| Formula | Symmetry | Method | Volume [Å³ per atom] |
|---|---|---|---|
| Zn<sub>3</sub>BeSe<sub>4</sub> | P-4m2, no. 115 | r²SCAN | 21 |